Simulation summary

We ran r²SCAN+rVV10 on a shorted capacitor of polar (Pca21) HfO2 (001) between SrO-ended SrVO3(001) electrodes (8 cation planes thick, cubic perovskite SrVO3 strained to fit the film, abrupt single-domain model, polarization counted from cubic fluorite, planes counted from the interface that the polarization points away from) (remark: not checked against measurements; the electrode is strained by up to 7.2%) and found that its N(E_F) in cation plane 1 is 0.0021 per eV per cation, its N(E_F) in cation plane 2 is 6.9e-05 per eV per cation, its N(E_F) in cation plane 3 is 3.9e-06 per eV per cation, its N(E_F) in cation plane 4 is 5.5e-07 per eV per cation, its N(E_F) in cation plane 5 is 3e-06 per eV per cation and its N(E_F) in cation plane 6 is 3.8e-05 per eV per cation.
We ran r²SCAN+rVV10 on a ferroelectric Pca2_1 HfO₂(001) film sandwiched between Re(0001) electrodes under short-circuit conditions (8 cation planes thick, hcp Re strained to fit the film, abrupt single-domain model, polarization counted from cubic fluorite, planes counted from the interface that the polarization points away from) (remark: not checked against measurements; the electrode is strained by up to 5.3%) and found that its N(E_F) in cation plane 1 is 0.080 per eV per cation, its N(E_F) in cation plane 2 is 0.0048 per eV per cation, its N(E_F) in cation plane 3 is 0.00026 per eV per cation, its N(E_F) in cation plane 4 is 1.9e-05 per eV per cation, its N(E_F) in cation plane 5 is 4.5e-05 per eV per cation and its N(E_F) in cation plane 6 is 0.00050 per eV per cation.
We ran r²SCAN+rVV10 on a wurtzite AlN(0001) thin-film capacitor with its top and bottom V(110) electrodes shorted together (8 cation planes thick, bcc V strained to fit the film, abrupt single-domain model, planes counted from the interface that the polarization points away from) (remark: not checked against measurements) and found that its N(E_F) in cation plane 1 is 0.014 per eV per cation, its N(E_F) in cation plane 2 is 0.00092 per eV per cation, its N(E_F) in cation plane 3 is 9.8e-05 per eV per cation, its N(E_F) in cation plane 4 is 1.5e-05 per eV per cation, its N(E_F) in cation plane 5 is 3.8e-05 per eV per cation and its N(E_F) in cation plane 6 is 0.00038 per eV per cation.
When a shorted capacitor of polar (Pca21) HfO2 (001) between O-ended RuO2(100) electrodes (8 cation planes thick, rutile RuO2 strained to fit the film, abrupt single-domain model, polarization counted from cubic fluorite, planes counted from the interface that the polarization points away from) is calculated with r²SCAN+rVV10 (remark: not checked against measurements; an electrode reconstructed), the N(E_F) in cation plane 1 is 0.065 per eV per cation, the N(E_F) in cation plane 2 is 0.0041 per eV per cation, the N(E_F) in cation plane 3 is 0.00052 per eV per cation, the N(E_F) in cation plane 4 is 4.1e-05 per eV per cation, the N(E_F) in cation plane 5 is 2e-05 per eV per cation and the N(E_F) in cation plane 6 is 0.00018 per eV per cation.
When a ferroelectric Pca2_1 Hf₀.₅Zr₀.₅O₂(001) film sandwiched between Mo(110) electrodes under short-circuit conditions (8 cation planes thick, ordered alloy, bcc Mo strained to fit the film, abrupt single-domain model, polarization counted from cubic fluorite, with 1/2 O added and 1/2 H added for each outermost cation at its top interface, polarized toward the top interface, planes counted from the interface that the polarization points away from) is calculated with r²SCAN+rVV10 (remark: not checked against measurements), the N(E_F) in cation plane 1 is 0.085 per eV per cation, the N(E_F) in cation plane 2 is 0.0047 per eV per cation, the N(E_F) in cation plane 3 is 0.00026 per eV per cation, the N(E_F) in cation plane 4 is 2.3e-05 per eV per cation, the N(E_F) in cation plane 5 is 3e-05 per eV per cation and the N(E_F) in cation plane 6 is 0.00036 per eV per cation.
When a shorted capacitor of polar (Pca21) Hf0.5Zr0.5O2 (001) between Si-ended MoSi2(001) electrodes (8 cation planes thick, ordered alloy, tetragonal MoSi2 strained to fit the film, abrupt single-domain model, polarization counted from cubic fluorite, polarized from bottom to top, with one O moved from the film's outermost layer into the electrode at the top interface, one per 53 Å², neutral cell, planes counted from the interface that the polarization points away from) is calculated with r²SCAN+rVV10 (remark: not checked against measurements), the N(E_F) in cation plane 1 is 0.093 per eV per cation, the N(E_F) in cation plane 2 is 0.0038 per eV per cation, the N(E_F) in cation plane 3 is 0.00028 per eV per cation, the N(E_F) in cation plane 4 is 2.7e-05 per eV per cation, the N(E_F) in cation plane 5 is 1.9e-05 per eV per cation and the N(E_F) in cation plane 6 is 0.00023 per eV per cation.
We ran r²SCAN+rVV10 on a shorted capacitor of polar (Pca21) Hf0.5Zr0.5O2 (001) between W(110) electrodes (8 cation planes thick, ordered alloy, bcc W strained to fit the film, abrupt single-domain model, polarization counted from cubic fluorite, with Ti in place of all the outermost cations at its top interface, polarized toward the top interface, planes counted from the interface that the polarization points away from) (remark: not checked against measurements) and found that its N(E_F) in cation plane 1 is 0.10 per eV per cation, its N(E_F) in cation plane 2 is 0.0057 per eV per cation, its N(E_F) in cation plane 3 is 0.00028 per eV per cation, its N(E_F) in cation plane 4 is 2.4e-05 per eV per cation, its N(E_F) in cation plane 5 is 7.9e-05 per eV per cation and its N(E_F) in cation plane 6 is 0.0010 per eV per cation.
When an orthorhombic (Pca2_1) Hf₀.₅Zr₀.₅O₂(001) ferroelectric capacitor with Ti-terminated TiN(111) electrodes at zero bias (8 cation planes thick, ordered alloy, rock-salt TiN strained to fit the film, abrupt single-domain model, polarization counted from cubic fluorite, polarized from bottom to top, with one O vacancy between cation planes 6 and 7 from the bottom, on a site that is threefold in the bulk, one per 79 Å², neutral cell, planes counted from the interface that the polarization points away from) is calculated with r²SCAN+rVV10 (remark: not checked against measurements; the film became distorted at an interface), the N(E_F) in cation plane 1 is 0.23 per eV per cation, the N(E_F) in cation plane 2 is 0.013 per eV per cation, the N(E_F) in cation plane 3 is 0.0019 per eV per cation, the N(E_F) in cation plane 4 is 0.00093 per eV per cation, the N(E_F) in cation plane 5 is 0.0090 per eV per cation and the N(E_F) in cation plane 6 is 0.039 per eV per cation.
When a ferroelectric Pca2_1 HfO₂(001) film sandwiched between Pt(111) electrodes under short-circuit conditions (8 cation planes thick, fcc Pt strained to fit the film, abrupt single-domain model, polarization counted from cubic fluorite, planes counted from the interface that the polarization points away from) is calculated with r²SCAN+rVV10 (remark: not checked against measurements; the electrode is strained by up to 6.2%; an electrode reconstructed), the N(E_F) in cation plane 1 is 0.047 per eV per cation, the N(E_F) in cation plane 2 is 0.0030 per eV per cation, the N(E_F) in cation plane 3 is 0.00023 per eV per cation, the N(E_F) in cation plane 4 is 1.9e-05 per eV per cation, the N(E_F) in cation plane 5 is 3.5e-05 per eV per cation and the N(E_F) in cation plane 6 is 0.00039 per eV per cation.
When a shorted capacitor of wurtzite AlN (0001) between Pt(001) electrodes (8 cation planes thick, fcc Pt strained to fit the film, abrupt single-domain model, planes counted from the interface that the polarization points away from) is calculated with r²SCAN+rVV10 (remark: not checked against measurements), the N(E_F) in cation plane 1 is 0.0088 per eV per cation, the N(E_F) in cation plane 2 is 0.0013 per eV per cation, the N(E_F) in cation plane 3 is 0.00013 per eV per cation, the N(E_F) in cation plane 4 is 2.5e-05 per eV per cation, the N(E_F) in cation plane 5 is 7.8e-05 per eV per cation and the N(E_F) in cation plane 6 is 0.00049 per eV per cation.
We ran r²SCAN+rVV10 on a shorted capacitor of tetragonal (P4mm) KNbO3 (001) between SrO-ended SrNbO3(001) electrodes (17 cation planes thick, ending in NbO2, cubic perovskite SrNbO3 strained to fit the film, abrupt single-domain model, planes counted from the interface that the polarization points away from) (remark: not checked against measurements) and found that its N(E_F) in cation plane 1 is 0.24 per eV per cation, its N(E_F) in cation plane 2 is 0.0060 per eV per cation, its N(E_F) in cation plane 3 is 0.53 per eV per cation, its N(E_F) in cation plane 4 is 0.0061 per eV per cation, its N(E_F) in cation plane 5 is 0.40 per eV per cation and its N(E_F) in cation plane 6 is 0.0057 per eV per cation.
When a shorted capacitor of polar (Pca21) ZrO2 (001) between Si-ended NiSi2(001) electrodes (8 cation planes thick, fluorite-type NiSi2 strained to fit the film, abrupt single-domain model, polarization counted from cubic fluorite, planes counted from the interface that the polarization points away from) is calculated with r²SCAN+rVV10 (remark: not checked against measurements; the electrode is strained by up to 5.8%; an electrode reconstructed), the N(E_F) in cation plane 1 is 0.039 per eV per cation, the N(E_F) in cation plane 2 is 0.0025 per eV per cation, the N(E_F) in cation plane 3 is 0.00015 per eV per cation, the N(E_F) in cation plane 4 is 1.6e-05 per eV per cation, the N(E_F) in cation plane 5 is 4.7e-05 per eV per cation and the N(E_F) in cation plane 6 is 0.00066 per eV per cation.
When an MFM capacitor of tetragonal (P4mm) PbTiO₃ (001) with its Rh-terminated RhAl(001) top and bottom electrodes shorted (17 cation planes with TiO₂ outermost, RhAl (structure type CsCl) strained to the film's in-plane cell, sharp-interface monodomain model, planes indexed across the film from the tail to the head of P) is calculated with r²SCAN+rVV10 (remark: not checked against measurements; the electrode is strained by up to 7.8%), the N(E_F) in cation plane 1 is 0.12 per eV per cation, the N(E_F) in cation plane 2 is 0.0092 per eV per cation, the N(E_F) in cation plane 3 is 0.0045 per eV per cation, the N(E_F) in cation plane 4 is 0.00023 per eV per cation, the N(E_F) in cation plane 5 is 0.00013 per eV per cation and the N(E_F) in cation plane 6 is 5.6e-06 per eV per cation.
When ferroelectric t-PbTiO₃(001) (P4mm) between (001)-oriented palladium plates with no voltage across them (17 cation planes thick, ending in TiO2, fcc Pd strained to fit the film, abrupt single-domain model, planes counted from the interface that the polarization points away from) is calculated with r²SCAN+rVV10 (remark: not checked against measurements), the N(E_F) in cation plane 1 is 0.066 per eV per cation, the N(E_F) in cation plane 2 is 0.0049 per eV per cation, the N(E_F) in cation plane 3 is 0.0023 per eV per cation, the N(E_F) in cation plane 4 is 0.00019 per eV per cation, the N(E_F) in cation plane 5 is 7.5e-05 per eV per cation and the N(E_F) in cation plane 6 is 9.6e-06 per eV per cation.
We ran r²SCAN+rVV10 on (0001)-oriented wurtzite-type AlN between N-terminated WN(0001) electrodes at zero bias (film thickness 8 cation planes, NiAs-type WN electrodes strained to the film, sharp interfaces, single domain, plane index increasing in the direction of P) (remark: not checked against measurements; an electrode reconstructed) and found that its N(E_F) in cation plane 1 is 0.0047 per eV per cation, its N(E_F) in cation plane 2 is 0.0091 per eV per cation, its N(E_F) in cation plane 3 is 0.0011 per eV per cation, its N(E_F) in cation plane 4 is 0.00016 per eV per cation, its N(E_F) in cation plane 5 is 0.00018 per eV per cation and its N(E_F) in cation plane 6 is 0.00067 per eV per cation.
We ran r²SCAN+rVV10 on a shorted capacitor of wurtzite AlN (0001) between Ti(0001) electrodes (8 cation planes thick, hcp Ti strained to fit the film, single domain, planes counted from the interface that the polarization points away from) (remark: not checked against measurements; the electrode is strained by up to 5.9%; an interface reacted) and found that its N(E_F) in cation plane 1 is 0.051 per eV per cation, its N(E_F) in cation plane 2 is 0.0029 per eV per cation, its N(E_F) in cation plane 3 is 0.00017 per eV per cation, its N(E_F) in cation plane 4 is 5.7e-05 per eV per cation, its N(E_F) in cation plane 5 is 0.00025 per eV per cation and its N(E_F) in cation plane 6 is 0.0040 per eV per cation.
We ran r²SCAN+rVV10 on a wurtzite AlN(0001) thin-film capacitor with its top and bottom Pd(111) electrodes shorted together (single-domain slab with 8 cation planes, fcc palladium strained to fit it, atomically abrupt interfaces, plane 1 at the tail end of the polarization vector) (remark: not checked against measurements) and found that its N(E_F) in cation plane 1 is 0.0066 per eV per cation, its N(E_F) in cation plane 2 is 0.0019 per eV per cation, its N(E_F) in cation plane 3 is 0.00023 per eV per cation, its N(E_F) in cation plane 4 is 3e-05 per eV per cation, its N(E_F) in cation plane 5 is 7.8e-05 per eV per cation and its N(E_F) in cation plane 6 is 0.00062 per eV per cation.
We ran r²SCAN+rVV10 on a shorted parallel-plate capacitor made of (0001)-oriented WZ ZnO and (111)-oriented, tantalum-terminated TaN electrodes (8 cation planes thick, rock-salt TaN strained to fit the film, single domain, planes counted from the interface that the polarization points away from) (remark: not checked against measurements; an interface reacted) and found that its N(E_F) in cation plane 1 is 0.26 per eV per cation, its N(E_F) in cation plane 2 is 0.017 per eV per cation, its N(E_F) in cation plane 3 is 0.0014 per eV per cation, its N(E_F) in cation plane 4 is 0.00011 per eV per cation, its N(E_F) in cation plane 5 is 0.00041 per eV per cation and its N(E_F) in cation plane 6 is 0.0064 per eV per cation.
We ran r²SCAN+rVV10 on a shorted capacitor of tetragonal (P4mm) PbTiO3 (001) between V(001) electrodes (17 cation planes thick, ending in TiO2, bcc V strained to fit the film, abrupt single-domain model, planes counted from the interface that the polarization points away from) (remark: not checked against measurements; the electrode is strained by up to 7.9%) and found that its N(E_F) in cation plane 1 is 0.39 per eV per cation, its N(E_F) in cation plane 2 is 0.0064 per eV per cation, its N(E_F) in cation plane 3 is 0.20 per eV per cation, its N(E_F) in cation plane 4 is 0.0019 per eV per cation, its N(E_F) in cation plane 5 is 0.15 per eV per cation and its N(E_F) in cation plane 6 is 0.0019 per eV per cation.
We ran r²SCAN+rVV10 on ferroelectric t-PbTiO₃(001) (P4mm) between (001)-oriented chromium plates with no voltage across them (17 cation planes thick, ending in TiO2, bcc Cr strained to fit the film, abrupt single-domain model, planes counted from the interface that the polarization points away from) (remark: not checked against measurements) and found that its N(E_F) in cation plane 1 is 0.23 per eV per cation, its N(E_F) in cation plane 2 is 0.0040 per eV per cation, its N(E_F) in cation plane 3 is 0.0053 per eV per cation, its N(E_F) in cation plane 4 is 0.00014 per eV per cation, its N(E_F) in cation plane 5 is 0.0028 per eV per cation and its N(E_F) in cation plane 6 is 0.00019 per eV per cation.
When a ferroelectric Pca2_1 Hf₀.₅Zr₀.₅O₂(001) film sandwiched between Pt(111) electrodes under short-circuit conditions (8 cation planes thick, ordered alloy, fcc Pt strained to fit the film, abrupt single-domain model, polarization counted from cubic fluorite, polarized from bottom to top, with one O moved from the film's outermost layer into the electrode at the top interface, one per 53 Å², neutral cell, planes counted from the interface that the polarization points away from) is calculated with r²SCAN+rVV10 (remark: not checked against measurements; the electrode is strained by up to 5.7%), the N(E_F) in cation plane 1 is 0.030 per eV per cation, the N(E_F) in cation plane 2 is 0.0021 per eV per cation, the N(E_F) in cation plane 3 is 0.00017 per eV per cation, the N(E_F) in cation plane 4 is 1.3e-05 per eV per cation, the N(E_F) in cation plane 5 is 2.2e-05 per eV per cation and the N(E_F) in cation plane 6 is 0.00033 per eV per cation.
When ferroelectric t-BaTiO₃(001) (P4mm) between (001)-oriented platinum plates with no voltage across them (16 cation planes thick, ending in TiO2 below and BaO above, fcc Pt strained to fit the film, abrupt single-domain model, polarized toward the top interface, planes counted from the interface that the polarization points away from) is calculated with r²SCAN+rVV10 (remark: not checked against measurements), the N(E_F) in cation plane 1 is 0.086 per eV per cation, the N(E_F) in cation plane 2 is 0.0076 per eV per cation, the N(E_F) in cation plane 3 is 0.0047 per eV per cation, the N(E_F) in cation plane 4 is 0.00014 per eV per cation, the N(E_F) in cation plane 5 is 0.00015 per eV per cation and the N(E_F) in cation plane 6 is 2.6e-06 per eV per cation.
We ran r²SCAN+rVV10 on a shorted capacitor of wurtzite Al0.67Sc0.33N (0001) between V-ended VN(111) electrodes (8 cation planes thick, ordered alloy with zigzag chains of the rarer cation, rock-salt VN strained to fit the film, abrupt single-domain model, planes counted from the interface that the polarization points away from) (remark: not checked against measurements; an electrode reconstructed) and found that its N(E_F) in cation plane 1 is 0.043 per eV per cation, its N(E_F) in cation plane 2 is 0.0044 per eV per cation, its N(E_F) in cation plane 3 is 0.00046 per eV per cation, its N(E_F) in cation plane 4 is 8.8e-05 per eV per cation, its N(E_F) in cation plane 5 is 0.00021 per eV per cation and its N(E_F) in cation plane 6 is 0.0013 per eV per cation.
We ran r²SCAN+rVV10 on tetragonal-phase (P4mm) KNbO₃(001) with SrO-terminated SrMoO₃(001) top and bottom contacts shorted together (17 cation planes thick, ending in NbO2, cubic perovskite SrMoO3 strained to fit the film, abrupt single-domain model, planes counted from the interface that the polarization points away from) (remark: not checked against measurements) and found that its N(E_F) in cation plane 1 is 0.38 per eV per cation, its N(E_F) in cation plane 2 is 0.0035 per eV per cation, its N(E_F) in cation plane 3 is 0.22 per eV per cation, its N(E_F) in cation plane 4 is 0.0032 per eV per cation, its N(E_F) in cation plane 5 is 0.25 per eV per cation and its N(E_F) in cation plane 6 is 0.0043 per eV per cation.
We ran r²SCAN+rVV10 on FE Hf₀.₅Zr₀.₅O₂(111) (Pca2_1) between (111)-oriented rhodium plates with no voltage across them (6 cation planes thick, ordered alloy, fcc Rh strained to fit the film, abrupt single-domain model, polarization counted from cubic fluorite, polarized from bottom to top, with one O vacancy just under cation plane 2 from the bottom (by its place in the cubic fluorite), on a site that is threefold in the bulk, one per 45 Å², neutral cell, planes counted from the interface that the polarization points away from) (remark: not checked against measurements; the defect is spread over several sites) and found that its N(E_F) in cation plane 1 is 0.082 per eV per cation, its N(E_F) in cation plane 2 is 0.0038 per eV per cation, its N(E_F) in cation plane 3 is 0.00015 per eV per cation, its N(E_F) in cation plane 4 is 0.00023 per eV per cation, its N(E_F) in cation plane 5 is 0.0045 per eV per cation and its N(E_F) in cation plane 6 is 0.081 per eV per cation.
When an MFM capacitor of tetragonal (P4mm) KNbO₃ (001) with its Ni-terminated NiAl(001) top and bottom electrodes shorted (17 cation planes with NbO₂ outermost, NiAl (structure type CsCl) strained to the film's in-plane cell, sharp-interface monodomain model, planes indexed across the film from the tail to the head of P) is calculated with r²SCAN+rVV10 (remark: not checked against measurements), the N(E_F) in cation plane 1 is 0.41 per eV per cation, the N(E_F) in cation plane 2 is 0.0062 per eV per cation, the N(E_F) in cation plane 3 is 0.050 per eV per cation, the N(E_F) in cation plane 4 is 0.00074 per eV per cation, the N(E_F) in cation plane 5 is 0.014 per eV per cation and the N(E_F) in cation plane 6 is 0.00038 per eV per cation.
We ran r²SCAN+rVV10 on a shorted capacitor of wurtzite Al0.67Sc0.33N (0001) between Ti-ended TiN(111) electrodes (8 cation planes thick, ordered alloy with zigzag chains of the rarer cation, rock-salt TiN strained to fit the film, abrupt single-domain model, with 1/3 N removed for each outermost cation at its top interface, polarized away from the top interface, planes counted from the interface that the polarization points away from) (remark: not checked against measurements; the electrode is strained by up to 5.6%) and found that its N(E_F) in cation plane 1 is 0.036 per eV per cation, its N(E_F) in cation plane 2 is 0.0050 per eV per cation, its N(E_F) in cation plane 3 is 0.00092 per eV per cation, its N(E_F) in cation plane 4 is 0.00011 per eV per cation, its N(E_F) in cation plane 5 is 0.00019 per eV per cation and its N(E_F) in cation plane 6 is 0.00093 per eV per cation.
When ferroelectric t-PbTiO₃(001) (P4mm) between (001)-oriented platinum plates with no voltage across them (17 cation planes thick, ending in PbO, fcc Pt strained to fit the film, abrupt single-domain model, with La in place of all the outermost cations at its top interface, polarized away from the top interface, planes counted from the interface that the polarization points away from) is calculated with r²SCAN+rVV10 (remark: not checked against measurements), the N(E_F) in cation plane 1 is 0.032 per eV per cation, the N(E_F) in cation plane 2 is 0.014 per eV per cation, the N(E_F) in cation plane 3 is 0.0019 per eV per cation, the N(E_F) in cation plane 4 is 0.00098 per eV per cation, the N(E_F) in cation plane 5 is 6e-05 per eV per cation and the N(E_F) in cation plane 6 is 4.4e-05 per eV per cation.
We ran r²SCAN+rVV10 on a (0001) slab of Al₀.₆₇Sc₀.₃₃N in the wurtzite structure between the SrO faces of shorted SrRuO₃(001) electrodes (8 cation planes thick, ordered alloy with zigzag chains of the rarer cation, cubic perovskite SrRuO3 strained to fit the film, abrupt single-domain model, polarity named as it started, planes counted from the interface that the polarization points away from) (remark: not checked against measurements; the electrode is strained by up to 6.2%; the film didn't stay uniform, so its phase and any polarization are only the starting ones; an electrode reconstructed) and found that its N(E_F) in cation plane 1 is 0.022 per eV per cation, its N(E_F) in cation plane 2 is 0.010 per eV per cation, its N(E_F) in cation plane 3 is 0.0037 per eV per cation, its N(E_F) in cation plane 4 is 0.00087 per eV per cation, its N(E_F) in cation plane 5 is 0.00034 per eV per cation and its N(E_F) in cation plane 6 is 0.00017 per eV per cation.
When a shorted capacitor of wurtzite AlN (0001) between MoSi2(110) electrodes (8 cation planes thick, tetragonal MoSi2 strained to fit the film, abrupt single-domain model, polarized from bottom to top, with one N moved from the film's outermost layer into the electrode at the top interface, one per 75 Å², neutral cell, planes counted from the interface that the polarization points away from) is calculated with r²SCAN+rVV10 (remark: not checked against measurements; an electrode reconstructed), the N(E_F) in cation plane 1 is 0.0039 per eV per cation, the N(E_F) in cation plane 2 is 0.00032 per eV per cation, the N(E_F) in cation plane 3 is 4.1e-05 per eV per cation, the N(E_F) in cation plane 4 is 9.6e-06 per eV per cation, the N(E_F) in cation plane 5 is 3.9e-05 per eV per cation and the N(E_F) in cation plane 6 is 0.00052 per eV per cation.